First-principles data

hexagonal GaN in P63mc, recoiling Ga atom, wurtzite, coordinated by 4 N, 192-atom supercell at 0 K, recoil direction about 3° from [0001] and 3° from the direction to a bonded neighbor, impact parameter 0.1 Å with the N atom 1.9 Å ahead by r2SCAN molecular dynamics (remark: not checked against measurements; from the kinematics of one head-on collision with a free atom) → threshold H ion energy for any lasting displacement damage 730 eV, threshold He ion energy for any lasting displacement damage 200 eV, threshold B ion energy for any lasting displacement damage 88.2 eV, threshold F ion energy for any lasting displacement damage 60.9 eV, threshold Ar ion energy for any lasting displacement damage 44.3 eV, threshold As ion energy for any lasting displacement damage 41.1 eV
BN, recoiling B atom, h-BN structure, bonded to 3 N, 192-atom cell, 0 K, r2SCAN+rVV10 lattice parameters, PKA direction [-1 0.31 0.69 0.57] in four-index notation, 47° off-bond, 0.8 Å impact parameter on the N atom 4.0 Å ahead by r2SCAN molecular dynamics (remark: not checked against measurements; from the kinematics of one head-on collision with a free atom) → threshold H ion energy for any lasting displacement damage 131 eV, threshold He ion energy for any lasting displacement damage 52.0 eV, threshold B ion energy for any lasting displacement damage 41.0 eV, threshold F ion energy for any lasting displacement damage 44.3 eV, threshold Ar ion energy for any lasting displacement damage 61.2 eV, threshold As ion energy for any lasting displacement damage 93.0 eV
cubic GaSb in F-43m, recoiling Sb atom, 4-fold coordinated by Ga, 144 atoms in the cell, 0 K, knock-on direction ≈3° from [110] and 33° from an outward bond vector, Sb atom 4.3 Å ahead and 0.2 Å off that line by r2SCAN molecular dynamics (remark: not checked against measurements; from the kinematics of one head-on collision with a free atom) → threshold H ion energy for any lasting displacement damage 461 eV, threshold He ion energy for any lasting displacement damage 122 eV, threshold B ion energy for any lasting displacement damage 50.1 eV, threshold F ion energy for any lasting displacement damage 32.1 eV, threshold Ar ion energy for any lasting displacement damage 20.2 eV, threshold As ion energy for any lasting displacement damage 15.9 eV
WSe2, recoiling Se atom, 2H, 3-fold W-coordinated PKA, 150 atoms, T = 0 K, r2SCAN+rVV10 lattice constants, PKA direction [-1 0.24 0.76 0.03] at 38° to a bond, impact parameter 1.0 Å on the Se atom 3.1 Å ahead by r2SCAN molecular dynamics (remark: not checked against measurements; from the kinematics of one head-on collision with a free atom) → threshold H ion energy for any lasting displacement damage 522 eV, threshold He ion energy for any lasting displacement damage 142 eV, threshold B ion energy for any lasting displacement damage 61.4 eV, threshold F ion energy for any lasting displacement damage 41.6 eV, threshold Ar ion energy for any lasting displacement damage 29.1 eV, threshold As ion energy for any lasting displacement damage 26.0 eV